Calculated properties

With rev-vdW-DF2, we obtain for Ba1 In1 Pt1 Sn2 (Imm2) (+1.6% isotropic strain within the (001) plane) a V/N of 28.7 Å³ per atom.
With PBEsol, we obtain for K3In2Cl5 (I4/mmm) a ΔE_f of -1.51 eV/atom.
Calculations on Hf1 O8 Si1 Sn2 (Cmmm) with PBEsol yield a lowest q = 0 optical phonon frequency ν_opt (minus sign if imaginary) of 72.81 cm-1, an orientationally averaged electronic relative permittivity ε_r,∞ of 4.398 and a static refractive index n(0) averaged over directions of 2.097.
With PBEsol, we obtain for In1 Ru1 Zr2 (P4/mmm) (at 16 gigapascals) a V/N of 17.5 Å³ per atom.